Calculations on e + ScFCl2 → F + ScCl2+ + 2e (dissociative ionization, gas phase) with B2GP-PLYP-D3(BJ)//ωB97X-D3(BJ) (remark: not checked against measurements) yield a thermochemical threshold Eth(0 K) of 13.89 eV.
Calculations on the gas-phase dissociative electron attachment e⁻ + NiHCl → NiH⁻ + Cl with PBE0-D3(BJ)//ωB97X-D3(BJ) (remark: not checked against measurements; a ground state's spin is unsure) yield a thermochemical threshold Eth(0 K) of 3.01 eV.
With PBE0-D3(BJ)//ωB97X-D3(BJ), we obtain for the dissociative (e,2e) reaction of gas-phase SiH2(OH2) leading to neutral SiH(OH2) and the H⁺ ion (remark: not checked against measurements) a thermochemical threshold Eth(0 K) of 16.77 eV.
Calculations on the gas-phase dissociative ionization e⁻ + GaCl(OMe) → Ga(OMe) + Cl⁺ + 2 e⁻ with PBE0-D3(BJ)//ωB97X-D3(BJ) (remark: not checked against measurements) yield a thermochemical threshold Eth(0 K) of 15.19 eV.
With r2SCAN-D4//ωB97X-D3(BJ), we obtain for the gas-phase dissociative electron attachment e⁻ + RuCpEt → RuEt + Cp⁻ (remark: not checked against measurements; a species has a lower, rearranged form) a thermochemical threshold Eth(0 K) of 2.42 eV.
Calculations on the gas-phase dissociative ionization e⁻ + PHCl2 → PHCl⁺ + Cl + 2 e⁻ with CCSD(T)//ωB97X-D3(BJ) (remark: not checked against measurements) yield a thermochemical threshold Eth(0 K) of 12.32 eV.
With CCSD(T)//ωB97X-D3(BJ), we obtain for the gas-phase dissociative electron attachment e⁻ + MoHCl → MoH + Cl⁻ (remark: not checked against measurements) a thermochemical threshold Eth(0 K) of 0.33 eV.
Calculations on the gas-phase dissociative ionization e⁻ + SiH3(StBu) → SiH2(StBu) + H⁺ + 2 e⁻ with ωB97M-V//ωB97X-D3(BJ) (remark: not checked against measurements) yield a thermochemical threshold Eth(0 K) of 17.26 eV.
With r2SCAN-D4//ωB97X-D3(BJ), we obtain for the gas-phase dissociative electron attachment e⁻ + iPr-amd → (CH3)2CHNCNCH(CH3)2 + CH3⁻ (parent molecule: the neutral radical of the N,N'-diisopropylacetamidinato ligand) (remark: not checked against measurements) a thermochemical threshold Eth(0 K) of 1.09 eV.
With r2SCAN-D4//ωB97X-D3(BJ), we obtain for the formation of the AsCl(SH)⁺/Cl⁻ ion pair in electron collisions with free AsCl2(SH) molecules (remark: not checked against measurements) a thermochemical threshold Eth(0 K) of 7.55 eV.
Calculations on the gas-phase dissociative electron attachment e⁻ + IrCp(OH2) → Ir(OH2)⁻ (as loosely held pieces) + Cp with r2SCAN-D4//ωB97X-D3(BJ) (remark: not checked against measurements; a ground state's spin is unsure) yield a thermochemical threshold Eth(0 K) of 1.80 eV.
With B2GP-PLYP-D3(BJ)//ωB97X-D3(BJ), we obtain for the gas-phase dissociative ionization e⁻ + AlMe2(iPr) → AlMe2⁺ + iPr + 2 e⁻ (remark: not checked against measurements) a thermochemical threshold Eth(0 K) of 9.10 eV.
Calculations on the gas-phase dissociative electron attachment e⁻ + Se(OEt)2 → Se(OEt) + OEt⁻ with B2GP-PLYP-D3(BJ)//ωB97X-D3(BJ) (remark: not checked against measurements) yield a thermochemical threshold Eth(0 K) of 0.79 eV.
With CCSD(T)//ωB97X-D3(BJ), we obtain for the gas-phase ion-pair formation e⁻ + AlH3(NHMe2) → AlH3⁻ + HNMe2⁺ + e⁻ (remark: not checked against measurements) a thermochemical threshold Eth(0 K) of 9.31 eV.
With r2SCAN-D4//ωB97X-D3(BJ), we obtain for the reaction S(NH2)2(g) + e⁻ → H2NS(g) + NH2⁻(g) (remark: not checked against measurements) a thermochemical threshold Eth(0 K) of 1.80 eV.
With ωB97M-V//ωB97X-D3(BJ), we obtain for e + NF2Br → Br + NF2+ + 2e (dissociative ionization, gas phase) (remark: not checked against measurements) a thermochemical threshold Eth(0 K) of 12.47 eV.
With PBE0-D3(BJ)//ωB97X-D3(BJ), we obtain for fragmentation of the vapor-phase pyridine complex GeF4(C5H5N) on electron capture into F⁻ and GeF3(C5H5N) (py: pyridine) (remark: not checked against measurements) a thermochemical threshold Eth(0 K) of 1.97 eV.
Calculations on the gas-phase dissociative ionization e⁻ + AlH(NEtMe2) → AlH⁺ + NEtMe2 + 2 e⁻ with ωB97M-V//ωB97X-D3(BJ) (remark: not checked against measurements) yield a thermochemical threshold Eth(0 K) of 8.89 eV.
With PBE0-D3(BJ)//ωB97X-D3(BJ), we obtain for the gas-phase ion-pair formation e⁻ + ZnMe(OSiH3) → Zn(OSiH3)⁻ + CH3⁺ + e⁻ (remark: not checked against measurements) a thermochemical threshold Eth(0 K) of 11.14 eV.
Calculations on the gas-phase dissociative electron attachment e⁻ + GeH2(OMe) → GeH(OMe) + H⁻ with PBE0-D3(BJ)//ωB97X-D3(BJ) (remark: not checked against measurements) yield a thermochemical threshold Eth(0 K) of 1.19 eV.
With B2GP-PLYP-D3(BJ)//ωB97X-D3(BJ), we obtain for the gas-phase dissociative ionization e⁻ + TeF2 → TeF + F⁺ + 2 e⁻ (remark: not checked against measurements) a thermochemical threshold Eth(0 K) of 20.95 eV.
Calculations on the gas-phase dissociative ionization e⁻ + InMe2(CH2SiMe3) → InMe2 + CH2SiMe3⁺ (rearranged) + 2 e⁻ with r2SCAN-D4//ωB97X-D3(BJ) (remark: not checked against measurements) yield a thermochemical threshold Eth(0 K) of 9.06 eV.
With B2GP-PLYP-D3(BJ)//ωB97X-D3(BJ), we obtain for the gas-phase dissociative electron attachment e⁻ + InMe(NHMe) → InMe⁻ + NHMe (remark: not checked against measurements) a thermochemical threshold Eth(0 K) of 1.19 eV.
Calculations on dissociative electron attachment to gas-phase PtBr(CO) producing PtBr⁻ and CO with r2SCAN-D4//ωB97X-D3(BJ) (remark: not checked against measurements; includes a large, rough spin-orbit shift) yield a thermochemical threshold Eth(0 K) of 0.68 eV.
With PBE0-D3(BJ)//ωB97X-D3(BJ), we obtain for e + BHF → H + BF+ + 2e (dissociative ionization, gas phase) (remark: not checked against measurements) a thermochemical threshold Eth(0 K) of 13.08 eV.
With PBE0-D3(BJ)//ωB97X-D3(BJ), we obtain for the dissociative (e,2e) reaction of gas-phase Si2F6 leading to neutral SiF3SiF2 and the F⁺ ion (parent molecule: hexafluorodisilane) (remark: not checked against measurements) a thermochemical threshold Eth(0 K) of 23.99 eV.
Calculations on the gas-phase dissociative electron attachment e⁻ + BCl2(OPh) → BCl(OPh)⁻ + Cl with r2SCAN-D4//ωB97X-D3(BJ) (remark: not checked against measurements) yield a thermochemical threshold Eth(0 K) of 4.05 eV.
Calculations on the gas-phase dissociative ionization e⁻ + SiH3O → Si(O)H2 + H⁺ + 2 e⁻ (parent molecule: siloxy radical) with B2GP-PLYP-D3(BJ)//ωB97X-D3(BJ) (remark: not checked against measurements) yield a thermochemical threshold Eth(0 K) of 14.72 eV.
Calculations on the electron-impact fragmentation of RuCl2(CO) gas into the anion RuCl2⁻ and the cation CO⁺ with ωB97M-V//ωB97X-D3(BJ) (remark: not checked against measurements) yield a thermochemical threshold Eth(0 K) of 12.60 eV.
Calculations on the formation of the GaFBr⁺/F⁻ ion pair in electron collisions with free GaF2Br molecules with CCSD(T)//ωB97X-D3(BJ) (remark: not checked against measurements) yield a thermochemical threshold Eth(0 K) of 10.30 eV.
With B2GP-PLYP-D3(BJ)//ωB97X-D3(BJ), we obtain for the electron-impact fragmentation of AlH3(NH3) gas into the anion AlH3⁻ and the cation NH3⁺ (remark: not checked against measurements) a thermochemical threshold Eth(0 K) of 10.89 eV.
With ωB97M-V//ωB97X-D3(BJ), we obtain for the gas-phase dissociative ionization e⁻ + GaH2(NEtMe) → GaH2⁺ + NEtMe + 2 e⁻ (remark: not checked against measurements) a thermochemical threshold Eth(0 K) of 10.32 eV.